Crystal, System, Functional, Remark, NQCC C_Q for Ga-71 [MHz]
a-InGaZnO4 (cooling rate 270 K/ps), "Ga atom (bonded to 4 O at 1.78 to 1.89 Å), quenched structure 1, no defects", HSE06 on r2SCAN geometries, such values missed their lab check; a learned potential made the glass, -20.2